4H-SiC, Au at an interstitial site, 4H polytype, charge 0, spin 1/2, about C1 symmetry, nucleus: Si with 4 C at 1.85 to 1.91 Å and 1 Si at 2.45 Å, 2.45 Å from the atom with the most spin by HSE06 (remark: this charge is never the stable one) => spin density integrated over the atom's Voronoi cell 0.036 electrons, net s-electron spin within the atom's projector augmented-wave sphere 0.002 electrons, integrated p spin density inside the atomic PAW sphere -0.002 electrons, d-orbital spin population in the atom's PAW sphere 0.012 electrons
baddeleyite-type HfO2, pair made of Sn incorporated on the Hf sublattice and Ta incorporated on the Hf sublattice, charge 0, spin 1/2, about C1 symmetry, nucleus: Ta with 7 O at 1.92 to 2.21 Å, part of the defect, 3.45 Å from the atom with the most spin by r2SCAN on HSE06 geometries (remark: this charge is never the stable one) => spin density integrated over the atom's Voronoi cell 0.110 electrons